Simulation summary

trigonal aluminum yttrium oxide (AlYO3) in P3m1, +2% (0001) biaxial strain by DFT-PBEsol → strain energy per atom 8.159 meV per atom, average in-plane stress (tensile positive) 5.390 GPa
ordered Hf0.8Ti0.2Se2, 2D sheet, -1% in-plane biaxial strain by DFT-r2SCAN → strain energy per atom 2.540 meV per atom, average in-plane stress σ2D (+ tensile, − compressive) -0.957 N/m
rhombohedral YScB2O6 in R-3, +1% (0001) biaxial strain by PET-OMat-S (machine-learned potential) → strain energy per atom 1.956 meV per atom, average in-plane stress (tensile positive) 2.781 GPa
cubic Cs3AlF6, uniaxial [111] strain of +1% by DFT-PBEsol → strain energy per atom 0.084 meV per atom, uniaxial tensile stress (negative in compression) 0.067 GPa